EAM (force field) gives TiAu₄ intermetallic (I4/m) (+1.6% isotropic strain within the (110) plane) an energy relative to the unstrained cell of 2.563 meV/atom and a mean in-plane stress, positive in tension of 1.387 GPa.